DFT results

MgAl₂O₄ (Fd3̄m), cleavage fracture on (111) planes, spinel structure, cut between atomic planes 0.58 Å apart, with Mg outermost on one side and Al on the other / r²SCAN+rVV10 on r²SCAN geometries (remark: not checked against measurements; may depend on the slab's thickness) / rigid work of separation (both faces together, unrelaxed) 7.33 J/m²
SiMe3F adsorbed on bare monoclinic HfO2(-111), coverage 0.76 per nm², reacted: split into SiC3H9 (on O) and F (on Hf), 1 Si-F bond opened / r²SCAN+rVV10 (remark: not checked against measurements; other products may be lower) / reactive adsorption energy from the gas (negative if exothermic) -2.20 eV
amorphous InZnO_x (In/Zn = 2/1), In atom (neighbours O at 2.16, 2.23, 2.23, 2.27 and 2.31 Å; H at 1.86 Å; nearest metal Zn at 3.19 Å; 1.86 Å from the defect) at an O vacancy holding two H (charge +2; as one H on metal and a hydroxyl; the missing O was bonded to 2 In and 2 Zn; nearest metals Zn at 2.2 Å, In at 2.2 Å, Zn at 2.3 Å, In at 2.6 Å and In at 2.9 Å) / HSE06 on r²SCAN geometries (remark: such values missed their lab check, which had only other elements; a learned potential made the glass; includes a lasting rearrangement of the glass) / quadrupole coupling C_Q of ¹¹⁵In -190 MHz / field-gradient asymmetry η 0.83
bare (101̄0) facet of GaN, gain peak (mostly the antisymmetric deformation of CH3 bonded to Si) in the infrared difference spectrum (after less before, reacting groups only, field normal to the surface, 20 cm-1 line width) of the step SiMe3(NMe2) → SiMe3* + NMe2*, 1.0 nm² cell / r²SCAN+rVV10 (remark: the product may have lower forms) / harmonic wavenumber 1470 cm-1
interstitial H near the interface of pseudomorphic Ge on Si(001), 5.8 Å into the Ge from interface 1, bonded to 2 Ge at charge +1, bonded to 1 Ge at charge -1 / HSE06 (remark: one site in one model) / net spin moment (charge state -1) 0.00 μB / length of the H atom's shortest bond, to Ge (charge state -1) 1.700 Å / intrinsic atomic orbital (IAO) charge of the H atom (charge state -1) -0.19 e
Nb₂N (P3̄1m), titanium diffusion via vacancies, on Nb's site, paired with a vacancy of Nb / HSE06 on r²SCAN geometries (remark: not checked against measurements; a hybrid on so coarse a k-mesh is unreliable in a metal; activation energies built on it missed their lab check) / migration barrier (within the (001) plane) 3.25 eV
gas-phase oxidative addition of Cl₂ to PtCl₂(CO)₂ to form PtCl₄(CO)₂ / PW6B95-D3(BJ)//ωB97X-D3(BJ) (remark: the same calculation in ωB97M-V missed its lab check on transition metals' reaction enthalpies; the path may end in a higher isomer of the product) / reaction enthalpy at 298 K -8.5 kJ/mol
amorphous InGaO_x (In/Ga = 2/1), O atom (bonded to 3 In and 1 Ga; to 2 In and 1 Ga without the defect; 2.97 Å from the defect) at interstitial H (charge -1; as H on metal; nearest metals In at 1.9 Å, In at 1.9 Å, Ga at 2.6 Å, In at 3.2 Å and Ga at 3.3 Å) / r2SCAN (remark: not checked against measurements; a learned potential made the glass; usually not the lowest form at this charge; includes a lasting rearrangement of the glass; without the cell's charged background, about 0.2 eV higher per unit of positive charge; with the core hole its sign may differ) / initial-state O 1s binding-energy shift (relative to its element's mean in the defect-free film) -0.16 eV / initial-state O 1s binding-energy shift (relative to the same atom without the defect) 0.40 eV
amorphous In-Ga oxide (In:Ga = 1:5), O atom (neighbours Ga at 1.87 Å (which has 5 O), Ga at 1.88 Å (4 O), Ga at 1.96 Å (4 O); 2.87 Å from the defect) at an O vacancy (charge +2; the missing O was bonded to 2 In and 2 Ga; nearest metals Ga at 2.0 Å, In at 2.4 Å, In at 3.0 Å, Ga at 3.1 Å and In at 3.3 Å), 1 eV broadening, energy scale calibrated to ZnO's measured peak / LAK with a full core hole on r²SCAN geometries (remark: such values missed their lab check; a learned potential made the glass; includes a lasting rearrangement of the glass) / onset of the O K-edge absorption (where the cross-section reaches 0.25 Mb) 532.23 eV / centroid of the O K-edge absorption (over 528 to 548 eV) 538.73 eV / peak energy of the O K-edge absorption (1st of 4 peaks) 534.0 eV / peak energy of the O K-edge absorption (2nd of 4 peaks) 536.7 eV / peak energy of the O K-edge absorption (3rd of 4 peaks) 538.2 eV / peak energy of the O K-edge absorption (4th of 4 peaks) 541.6 eV
an extra He atom in amorphous Ta2N, in one cell, at the most stable site, with nearby atoms N 2.24, Ta 2.25, N 2.42, N 2.45, N 2.50, Ta 2.81 Å away / r2SCAN (remark: a learned potential made the glass) / vibrational frequency of He in the fixed host (lowest of three modes) 334 cm⁻¹ / vibrational frequency of He in the fixed host (middle of three modes) 407 cm⁻¹ / vibrational frequency of He in the fixed host (highest of three modes) 542 cm⁻¹
hydroxylated α-Al2O3(0001), with 15.3 bridging OH per nm², band of the rock of CH3 bonded to N (mixed with the bend of OH bonded to two Al; antisymmetric N-C stretch of CH3 bonded to N; the 2nd highest in wavenumber of 3 such; 2 modes per cell) at the reacting site after the step O-H* + SiMe2(NMe2)2 → O-SiMe2(NMe2)* + HNMe2, 1.4 nm² cell / PBEsol (remark: not checked against measurements; the product may have lower forms) / infrared intensity (per cell, field normal to the surface) 1.9 km/mol
amorphous 1:2:1 indium-gallium-zinc oxide, Zn atom (bonded to 4 O; 2.90 Å from the defect) at an O vacancy (charge 0; the missing O was bonded to 1 In and 2 Ga; nearest metals Ga at 1.5 Å, Ga at 1.6 Å, In at 2.3 Å, Zn at 2.9 Å and Zn at 2.9 Å) / r2SCAN (remark: not checked against measurements; a learned potential made the glass; with the core hole its sign may differ) / initial-state Zn 1s binding-energy shift (relative to its element's mean in the defect-free film) 0.20 eV / initial-state Zn 1s binding-energy shift (relative to the same atom without the defect) -0.02 eV
amorphous InZnO_x (In/Zn = 1/3), Zn atom (bonded to 4 O; 2.85 Å from the defect) at an O vacancy with one H 2.2 Å away (charge -1; as H on metal; the missing O was bonded to 1 In and 3 Zn; the metals nearest to the vacant site are Zn at 1.6 Å, In at 1.9 Å, Zn at 2.1 Å, Zn at 2.2 Å and Zn at 3.2 Å) / HSE06 on r²SCAN geometries (remark: such values missed their lab check; a learned potential made the glass; the structure isn't a minimum in HSE06; it may ionize in a larger cell; metals trap two of the electrons, and in HSE06 such forms are almost never as stable as charge +1) / quadrupole coupling C_Q of ⁶⁷Zn 29.6 MHz
bare Ru(0001), band of the in-plane vibration of H bonded to three Ru (the higher in wavenumber of 2 such; one mode per cell) at the reacting site after the step OMe* → H2C=O* + H* (earlier: OMe is adsorbed alone), 1.0 nm² cell / rev-vdW-DF2 (remark: such values missed their lab check in r2SCAN+rVV10; the product may have lower forms) / harmonic wavenumber 833 cm-1
interstitial O in amorphous In-Ga-Zn-O with an In:Ga:Zn atomic ratio of 1:4:1, at a site where it rests at charge 0 as a peroxide ion, with O bonded to Ga at 1.92 Å, Ga at 1.95 Å, and O bonded to Ga at 2.03 Å, Zn at 2.06 Å / HSE06 (remark: a learned potential made the glass; not checked against measurements, and a related check on crystals missed; one site in one model; includes a lasting rearrangement of the glass) / transition level above valence band (0/-2) 1.82 eV
amorphous InGaZnO₄ with 6.9 OH groups/nm², C atom (in C2H7NSi; bonded to 3 H and N; one of 2 alike) of the adsorbed product of the step O-H* + O-SiH(NMe2)2* → (O)2SiH(NMe2)* + HNMe2 (earlier: SiH(NMe2)3 binds at O-H and loses NMe2 as HNMe2), coverage 0.86 per nm² / r²SCAN on r²SCAN+rVV10 geometries (remark: one small patch, and a learned potential made the glass; the surface is metastable, as it has a lower form; the product may have lower forms) / Bader charge of C (ground state) 0.33 e / Bader charge of C (with the core hole, counting its charge) -0.76 e / adsorbate's gain of Bader electrons with the core hole (which overstates the charge transfer) 0.12 / range of the initial-state C 1s shifts over the like atoms (highest less lowest) 0.13 eV
a-SiO₂ with a free-OH surface coverage of 1.4 groups/nm², etch step (*O)3Si(OH) + HF(g) + NH3(g) → (*O)2SiF(OH) + *OH + NH3(g) (HF breaking the Si-O back bond, with NH3 as the proton's relay), at the Si that starts bonded to O at 1.62, O at 1.63, O at 1.65 and O at 1.66 Å, whose 1.66 Å bond breaks, 1.45 nm² cell / r²SCAN+rVV10 (remark: not checked against measurements; one patch of a glass that a learned potential made; one site of one small amorphous model; other bonds change too; the surface is metastable, as it has a lower form) / reaction energy (from the separated reactants to the separated products) -2.09 eV / desorption energy of the gaseous product 0.80 eV
β-Si3N4(0001) with 6.0 NH2 and 6.0 NH per nm², band of the bend of NH bonded to two Si (mixed with the antisymmetric Si-N stretch of NH bonded to two Si; the higher in wavenumber of 2 such; one mode per cell) at the reacting site before the step N-H* + N-HfCl3* → (N)2HfCl2* + HCl (earlier: HfCl4 binds at N-H and loses Cl as HCl), 1.5 nm² cell / PBEsol (remark: not checked against measurements) / infrared intensity (per cell, field normal to the surface) 7.6 km/mol
reaction Hf(CH3O)(MeCp)2(NH)* → Hf(MeCp)2(NH)* + CH3O* on Hf/N-terminated HfN(100) / harmonic transition-state theory on optB88-vdW//rev-vdW-DF2 (remark: the same calculation in rev-vdW-DF2 missed its lab check on barriers; the barrier may be too low, as DFT didn't follow the whole path) / log10 of the forward rate constant in s⁻¹ (200 °C) -1.1 / log10 of the forward rate constant in s⁻¹ (300 °C) 1.3 / log10 of the forward rate constant in s⁻¹ (400 °C) 3.0
amorphous 5:1:6 indium-gallium-zinc oxide, In atom (bonded to 5 O; 2.68 Å from the defect) at interstitial H (charge -1; as a hydroxyl; nearest metals In at 2.7 Å, Zn at 2.7 Å, Ga at 2.8 Å, Zn at 2.8 Å and Zn at 3.3 Å) / LAK on r²SCAN geometries (remark: such values missed their lab check, which had only other elements; a learned potential made the glass; it may ionize in a larger cell; metals trap two of the electrons, and in HSE06 such forms are almost never as stable as charge +1) / quadrupole coupling C_Q of ¹¹⁵In 106 MHz
wurtzite ZnO (P6₃mc), potassium substitutional on zinc, charge -1, no free-carrier scattering, averaged over directions / r²SCAN + T-matrix and Boltzmann transport (remark: this method missed its lab check on dopants that give free carriers; the defect's scattering is probably a little low) / lattice thermal conductivity at 300 K (1e17 defects/cm³) 48.0 W/(m K) / lattice thermal conductivity at 300 K (1e18 defects/cm³) 47.6 W/(m K) / lattice thermal conductivity at 300 K (1e19 defects/cm³) 44.0 W/(m K) / lattice thermal conductivity at 300 K (1e20 defects/cm³) 30.3 W/(m K) / lattice thermal conductivity at 300 K (1e21 defects/cm³) 12.6 W/(m K)
Br/1H-WSe₂ (one Br atom, pristine free-standing monolayer) / r²SCAN+rVV10 (remark: bonds of the sheet break open; new bonds form within the sheet; the atom probably desorbs more easily than it passes) / zero-point correction to the barrier to pass through the sheet from where it lands 0.01 eV
gas-phase dissociative electron attachment e⁻ + La(NH2)(OEt)2 → La(NH2)(OEt) + OEt⁻ / B2GP-PLYP-D3(BJ)//ωB97X-D3(BJ) (remark: not checked against measurements) / thermochemical threshold energy at 0 K 3.07 eV
layered hexagonal (held flat) AlN with O on 6.25% of the anion sites and compensating vacancies on 2.08% of the cation sites, clamped to the wurtzite phase's (0001) plane at 0% biaxial strain, Al47N45O3 cell / r²SCAN+rVV10 / volume per cation site 18.26 Å³ / c/a ratio 1.411 / mean in-plane stress (positive if tensile) -33.5 GPa